Simulation summary

Formula	Case	Functional	Remark	Result
amorphous-phase InGaZnO4	O atom (bonded to 2 Ga and 1 Zn at 1.82 to 2.00 Å), defect-free quenched configuration #2	HSE06 on r2SCAN geometries	such values missed their lab check; a learned potential made the glass	quadrupole coupling C_Q of ¹⁷O 4.41 MHz
amorphous GaZnO_x (Ga/Zn = 2/1)	O atom (bonded to 1 Ga and 2 Zn; 3.38 Å from the defect) at an O vacancy (charge +2; the missing O was bonded to 2 Ga and 1 Zn; nearest metals Zn at 2.6 Å, Ga at 2.9 Å, Ga at 3.0 Å, Ga at 3.1 Å and Ga at 3.2 Å)	DFT (r2SCAN)	such values missed their lab check; a learned potential made the glass	quadrupole coupling C_Q of ¹⁷O 4.77 MHz; field-gradient asymmetry η 0.70
amorphous In-Ga oxide (In:Ga = 1:5)	O atom (bonded to 2 In and 2 Ga; 2.47 Å from the defect) at an O vacancy holding two H (charge 0; as two H on metals; the missing O was bonded to 1 In and 3 Ga; nearest metals Ga at 2.1 Å, Ga at 2.1 Å, In at 2.3 Å, Ga at 2.8 Å and In at 3.5 Å)	DFT (r2SCAN)	such values missed their lab check; a learned potential made the glass	quadrupole coupling C_Q of ¹⁷O -3.29 MHz; field-gradient asymmetry η 0.81
amorphous In-Ga-Zn oxide (In:Ga:Zn = 10:1:1)	O atom (bonded to 3 In; 3.67 Å from the defect) at interstitial H (charge +1; as a hydroxyl; nearest metals Zn at 2.2 Å, In at 2.6 Å, In at 2.7 Å, In at 2.8 Å and In at 2.9 Å)	LAK on r2SCAN geometries	such values missed their lab check; a learned potential made the glass	quadrupole coupling C_Q of ¹⁷O -3.06 MHz
amorphous In-Ga-Zn oxide (In:Ga:Zn = 2:1:1)	O atom (bonded to 2 In, 1 Ga and 1 Zn; 4.00 Å from the defect) at an O vacancy (charge +2; the missing O was bonded to 2 In and 1 Ga; nearest metals In at 2.2 Å, Ga at 2.7 Å, Zn at 2.7 Å, In at 2.7 Å and Zn at 3.0 Å)	HSE06 on r2SCAN geometries	such values missed their lab check; a learned potential made the glass	quadrupole coupling C_Q of ¹⁷O 3.07 MHz
amorphous In-Ga-Zn oxide (In:Ga:Zn = 3:1:2)	O atom (neighbours Zn at 1.90 Å (which has 4 O), Zn at 1.92 Å (4 O), Zn at 1.93 Å (4 O), In at 2.25 Å (5 O); 2.66 Å from the defect) at interstitial H (charge -1; as H on metal; nearest metals In at 1.8 Å, Ga at 2.2 Å, Zn at 2.3 Å, In at 3.1 Å and In at 3.3 Å)	HSE06 on r2SCAN geometries	such values missed their lab check; a learned potential made the glass; usually not the lowest form at this charge	quadrupole coupling C_Q of ¹⁷O 1.50 MHz; field-gradient asymmetry η 0.29
amorphous 5:1:6 indium-gallium-zinc oxide	O atom (bonded to 3 In and 1 Zn; 3.23 Å from the defect) at interstitial H (charge -1; as a hydroxyl; nearest metals In at 2.6 Å, In at 2.7 Å, In at 2.7 Å, Zn at 2.8 Å and Ga at 2.9 Å)	HSE06 on r2SCAN geometries	such values missed their lab check; a learned potential made the glass; metals trap two of the electrons, and in HSE06 such forms are almost never as stable as charge +1; includes a lasting rearrangement of the glass	quadrupole coupling C_Q of ¹⁷O -2.72 MHz
amorphous InGaO_x (In/Ga = 1/1)	O atom (bonded to 1 In and 2 Ga at 1.80 to 2.14 Å), defect-free quenched configuration #4	HSE06 on r2SCAN geometries	such values missed their lab check; a learned potential made the glass	quadrupole coupling C_Q of ¹⁷O 6.15 MHz
amorphous InGaO_x (In/Ga = 1/2)	O atom (bonded to 2 In and 1 Ga; 2.96 Å from the defect) at an O vacancy holding one H (charge -1; as H on metal; the missing O was bonded to 4 In; nearest metals In at 2.0 Å, In at 2.1 Å, In at 2.2 Å, In at 2.8 Å and Ga at 3.3 Å)	LAK on r2SCAN geometries	such values missed their lab check; a learned potential made the glass; metals trap two of the electrons, and in HSE06 such forms are almost never as stable as charge +1	quadrupole coupling C_Q of ¹⁷O 3.80 MHz
amorphous 1:1:2 indium-gallium-zinc oxide	O atom (bonded to 1 In, 1 Ga and 1 Zn; 1.75 Å from the defect) at interstitial H (charge +1; as a hydroxyl; nearest metals Zn at 2.6 Å, In at 2.6 Å, In at 2.8 Å, Zn at 2.8 Å and Ga at 3.0 Å)	DFT (r2SCAN)	such values missed their lab check; a learned potential made the glass	quadrupole coupling C_Q of ¹⁷O 3.24 MHz; field-gradient asymmetry η 0.89
amorphous 1:3:2 indium-gallium-zinc oxide	O atom (bonded to 2 Ga and 1 Zn at 1.83 to 1.98 Å), defect-free quenched configuration #1	LAK on r2SCAN geometries	such values missed their lab check; a learned potential made the glass	quadrupole coupling C_Q of ¹⁷O 5.09 MHz
amorphous 3:1:1 indium-gallium-zinc oxide	O atom (bonded to 3 In and 1 Zn at 2.01 to 2.27 Å), defect-free quenched configuration #2	HSE06 on r2SCAN geometries	such values missed their lab check; a learned potential made the glass	quadrupole coupling C_Q of ¹⁷O -1.61 MHz
amorphous 1:2:1 indium-gallium-zinc oxide	O atom (bonded to 2 Ga and 2 Zn at 1.81 to 2.33 Å), defect-free quenched configuration #1	LAK on r2SCAN geometries	such values missed their lab check; a learned potential made the glass	quadrupole coupling C_Q of ¹⁷O 2.78 MHz
amorphous In-Ga-Zn oxide (In:Ga:Zn = 1:3:6)	O atom (bonded to 1 In, 1 Ga and 2 Zn; 2.81 Å from the defect) at an O vacancy (charge +2; the missing O was bonded to 1 In and 3 Zn; nearest metals Zn at 2.2 Å, In at 2.4 Å, Zn at 2.8 Å, Ga at 3.0 Å and Zn at 3.0 Å)	HSE06 on r2SCAN geometries	such values missed their lab check; a learned potential made the glass	quadrupole coupling C_Q of ¹⁷O -3.12 MHz
amorphous 2:3:1 indium-gallium-zinc oxide	O atom (bonded to 1 In, 2 Ga and 1 Zn; 3.96 Å from the defect) at an O vacancy holding two H (charge +2; as one H on metal and a hydroxyl; the missing O was bonded to 2 In, 1 Ga and 1 Zn; nearest metals Ga at 1.8 Å, In at 2.2 Å, Zn at 2.5 Å, In at 2.5 Å and In at 3.6 Å)	LAK on r2SCAN geometries	such values missed their lab check; a learned potential made the glass	quadrupole coupling C_Q of ¹⁷O 2.88 MHz
amorphous GaZnO_x (Ga/Zn = 1/2)	O atom (bonded to 1 Ga and 3 Zn; 3.38 Å from the defect) at interstitial H (charge +1; as a hydroxyl; nearest metals Zn at 2.3 Å, Zn at 2.4 Å, Ga at 2.5 Å, Zn at 2.5 Å and Zn at 2.6 Å)	DFT (r2SCAN)	such values missed their lab check; a learned potential made the glass	quadrupole coupling C_Q of ¹⁷O 3.27 MHz; field-gradient asymmetry η 0.40